Calculated properties

The (101) surface of Ir4Si3As2Te3 in P1 was studied in r2SCAN+rVV10 (remark: may be polar), where its surface energy equals 1.39 J/m2. Within r2SCAN+rVV10, the (11-23) surface of HfTi3S6 in R-3 is found to have a surface energy of 0.78 J/m2. Within r2SCAN, the (100) surface of LuAgI4 in P2/c (remark: may be polar) is found to have a surface energy of 0.22 J/m2. Within r2SCAN, the Al2CS (010) surface in Pmc21 is found to have a surface energy of 0.63 J/m2. The (10-10) surface of Ba3NTe in P63/mmc was studied in r2SCAN, where its surface energy equals 0.12 J/m2. The (10-10) surface of Cd4(BH4)I7 in P3m1 was studied in r2SCAN+rVV10 (remark: perhaps lowered by a distortion), where its surface energy equals 0.23 J/m2. Within r2SCAN, the CaSrSiO4 (10-1) surface in P21/c is found to have a surface energy of 0.90 J/m2. the Nb2Ca4O9 (101) surface in P21/c was studied in r2SCAN, where its surface energy equals 0.97 J/m2. the Zr4BN (100) surface in P-4m2 was studied in r2SCAN, where its surface energy equals 2.14 J/m2. the AlTaCo2 (101) surface in P4/mmm was studied in r2SCAN, where its surface energy equals 2.74 J/m2. Within r2SCAN+U+rVV10, the Ba3Ti2O8 (100) surface in C2/m is found to have a surface energy of 0.46 J/m2. Within r2SCAN, the (100) surface of FeSi in C2/m is found to have a surface energy of 1.76 J/m2. the Al8Cu4Y (111) surface in I4/mmm was studied in r2SCAN, where its surface energy equals 1.28 J/m2. Within r2SCAN, the Ta4Ba3O12 (411) surface in Im-3m is found to have a surface energy of 1.23 J/m2. The (10-13) surface of W2TeS3 in P3m1 was studied in r2SCAN (remark: may be polar), where its surface energy equals 0.79 J/m2. the FeReW2B3 (131) surface in Cmcm was studied in r2SCAN, where its surface energy equals 2.81 J/m2.